the aqueous cleavage of the Sn-O bond of SnF3-OSi(OH)3 (a cluster model of a silicate of Sn) by HF with H3O⁺, 3 further explicit waters, etchant at 1 mol/L, its parts already together, an alternative to the lowest path found, a path on which the metal first binds the new group / PBE0-D3(BJ)/SMD//B3LYP-D4 (remark: this method missed its lab check; the metal has fewer neighbors than in many solids, so may react far more easily than its film; the metal may hold too few waters; ωB97M-V's barriers on metals are below measured ones; forms with a further bridge, which can be much lower, were left out) / Gibbs free energy barrier at 25 °C (largest rise from the reactants or any preceding minimum) 52.0 kJ/mol
hydrolysis of the Si–N bond in the silicon nitride cluster model Si(NH2)3-NH2 by water in aqueous solution, 4 additional explicit water molecules, pure water, associative mechanism / ωB97M-V/SMD//B3LYP-D4 (remark: this method missed its lab check; ωB97M-V's Si-N barriers are far below those from measured etch rates) / Gibbs free energy barrier at 25 °C (largest rise from the reactants or any preceding minimum) 75.7 kJ/mol / log10 of the reaction rate per bond in 1/s from the Eyring equation for pure water at 25 °C -0.5
reaction of F⁻ with SiH3-SiH3 in water breaking the Si-Si bond (cluster model of Si), no further explicit solvent waters, etchant at 1 M, associative pathway / ωB97M-V/C-PCM//B3LYP-D4 (remark: this method missed its lab check; rough, as its top isn't a saddle; with so few waters the barrier may be far off) / Gibbs free energy barrier at 25 °C (largest rise from the reactants or any preceding minimum) 35.9 kJ/mol / log10(k_Eyring/s⁻¹) per bond at 25 °C with 1 mol/L etchant 6.5
aqueous cleavage of the Zn-O bond of Zn(OH)(H2O)2-OIn(OH)2(H2O) (a cluster model of an oxide of In, Ga, Zn or Sn, such as IGZO or ITO) by HF with H3O⁺, explicit solvation by 3 extra waters, 1 molar etchant in preassociated form, bond from metal to entering group formed first / r2SCAN-D4/SMD//B3LYP-D4 (remark: this method missed its lab check; the metal has fewer neighbors than in many solids, so may react far more easily than its film; the metal may hold too few waters; ωB97M-V's barriers on metals are below measured ones; forms with a further bridge, which can be much lower, were left out) / Gibbs free energy barrier at 25 °C (largest rise from the reactants or any preceding minimum) 29.7 kJ/mol / log10 k (Eyring, per bond, k in s⁻¹, 25 °C, 1 M preassociated etchant) 7.6
acid-hydrolytic Ge-H bond rupture in the GeH2(SiH3)-H cluster of SiGe with H3O⁺ in water, explicit solvation by 3 extra waters, 1 molar etchant, direct channel, not via an adduct / LC-ωPBE-D3(BJ)/SMD//B3LYP-D4 (remark: this method missed its lab check; ωB97M-V's barriers for Ge and SiGe are far above those from measured etch rates) / Gibbs free energy barrier at 25 °C (largest rise from the reactants or any preceding minimum) 154.2 kJ/mol / log10(k_Eyring/s⁻¹) per bond at 25 °C with 1 mol/L etchant -14.2
wet-chemical oxidation of SiGe by aqueous H2O2 as modeled at the Si-Si bond of the SiF3-Si(GeH3)3 cluster, 3 additional explicit water molecules, 1 M etchant, stepwise oxidation / ωB97M-V/C-PCM//B3LYP-D4 (remark: this method missed its lab check) / Gibbs free energy barrier at 25 °C (largest rise from the reactants or any preceding minimum) 74.9 kJ/mol / log10(k_Eyring/s⁻¹) per bond at 25 °C with 1 mol/L etchant -0.3
aqueous oxidation of the Si-H bond of SiH(CH3)2-H (a cluster model of hydrogen-rich SiC or SiCO) by HO2⁻, pathway other than the lowest located, oxidation via two or more elementary steps, 3 additional waters treated explicitly, 1 molar etchant / r2SCAN-D4/SMD//B3LYP-D4 (remark: this method missed its lab check) / Gibbs free energy barrier at 25 °C (largest rise from the reactants or any preceding minimum) 56.6 kJ/mol
aqueous etch step in which OH⁻ breaks the Si-O bond of the Ga-silicate cluster SiF3-OGa(OH)2(H2O), with 3 extra explicit water molecules and 1 M etchant, via an associative route other than the lowest route identified / r2SCAN-D4/SMD//B3LYP-D4 (remark: this method missed its lab check; the metal has fewer neighbors than in many solids, so may react far more easily than its film; the metal may hold too few waters; forms with a further bridge, which can be much lower, were left out) / Gibbs free energy barrier at 25 °C (largest rise from the reactants or any preceding minimum) 35.2 kJ/mol
oxidation of the Si–Ge bond in SiH2(OH)-GeH3 (a cluster model of SiGe) by aqueous H2O2 in the presence of HF, 1 mol dm⁻³ preassociated etchant, 3 further water molecules treated explicitly, oxidation in more than one elementary step / r2SCAN-D4/SMD//B3LYP-D4 (remark: this method missed its lab check; ωB97M-V's barriers for Ge and SiGe are far above those from measured etch rates) / Gibbs free energy barrier at 25 °C (largest rise from the reactants or any preceding minimum) 51.1 kJ/mol / log10 k (Eyring, per bond, k in s⁻¹, 25 °C, 1 M preassociated etchant) 3.8
the aqueous cleavage of the Si-B bond of SiF3-BH3⁻ (a cluster model of boron-doped silicon) by F⁻, 3 further explicit waters, etchant at 1 mol/L, associative path / ωB97M-V/C-PCM//B3LYP-D4 (remark: this method missed its lab check; continuum solvation is poor at so high a charge) / Gibbs free energy barrier at 25 °C (largest rise from the reactants or any preceding minimum) 137.4 kJ/mol / log10(k_Eyring/s⁻¹) per bond at 25 °C with 1 mol/L etchant -11.3
Si–N bond rupture upon H3PO4 attack on the silicon nitride model compound Si(NH2)3-NH2 in aqueous media, A-type (associative) path, +1 explicit H2O, 1 M etchant / LC-ωPBE-D3(BJ)/SMD//B3LYP-D4 (remark: this method missed its lab check; ωB97M-V's Si-N barriers are far below those from measured etch rates) / Gibbs free energy barrier at 25 °C (largest rise from the reactants or any preceding minimum) 45.5 kJ/mol / log10(k_Eyring/s⁻¹) per bond at 25 °C with 1 mol/L etchant 4.8
aqueous cleavage of the Si-N bond of Si(SiH3)3-NHSiH3 (a cluster model of silicon-rich nitride) by F⁻, 3 added explicit waters, c(etchant) = 1 mol/L, along the associative path / PBE0-D3(BJ)/SMD//B3LYP-D4 (remark: this method missed its lab check; the vibrations don't confirm a saddle; ωB97M-V's Si-N barriers are far below those from measured etch rates) / Gibbs free energy barrier at 25 °C (largest rise from the reactants or any preceding minimum) 80.9 kJ/mol / log10(k_Eyring/s⁻¹) per bond at 25 °C with 1 mol/L etchant -1.4
H3PO4-mediated hydrolysis of the Si-O bond in the Si(CH2SiH3)(OH)2-OSiH3 cluster (low-k film or silane monolayer model) in aqueous solution, with 3 extra explicit water molecules and 1 M etchant, via an associative route other than the lowest route identified / PBE0-D3(BJ)/SMD//B3LYP-D4 (remark: this method missed its lab check) / Gibbs free energy barrier at 25 °C (largest rise from the reactants or any preceding minimum) 90.9 kJ/mol
the aqueous cleavage of the Si-Ge bond of Si(OH)3-Ge(GeH3)3 (a cluster model of SiGe) by water, 3 further explicit waters, in pure water, associative path / PBE0-D3(BJ)/SMD//B3LYP-D4 (remark: this method missed its lab check; ωB97M-V's barriers for Ge and SiGe are far above those from measured etch rates) / Gibbs free energy barrier at 25 °C (largest rise from the reactants or any preceding minimum) 63.5 kJ/mol / log10 of the reaction rate per bond in 1/s from the Eyring equation for pure water at 25 °C 1.7
the aqueous cleavage of the Zr-O bond of Zr(OH)3-OZr(OH)3 (a cluster model of ZrO2) by HF, 4 further explicit waters, etchant at 1 mol/L, a path on which the metal first binds the new group / ωB97M-V/C-PCM//B3LYP-D4 (remark: this method missed its lab check; the metal has fewer neighbors than in many solids, so may react far more easily than its film; the metal may hold too few waters; ωB97M-V's barriers on metals are below measured ones; forms with a further bridge, which can be much lower, were left out) / Gibbs free energy barrier at 25 °C (largest rise from the reactants or any preceding minimum) 67.3 kJ/mol / log10(k_Eyring/s⁻¹) per bond at 25 °C with 1 mol/L etchant 1.0
the aqueous oxidation of the Si-As bond of SiF3-AsH2 (a cluster model of arsenic-doped silicon) by peracetic acid, 3 further explicit waters, etchant at 1 mol/L, multistep oxidation / ωB97M-V/SMD//B3LYP-D4 (remark: this method missed its lab check) / Gibbs free energy barrier at 25 °C (largest rise from the reactants or any preceding minimum) 68.6 kJ/mol / log10(k_Eyring/s⁻¹) per bond at 25 °C with 1 mol/L etchant 0.8 / log_10 of the second-order transition-state theory rate constant per bond in M⁻¹ s⁻¹ (25 °C, dilute limit) 0.8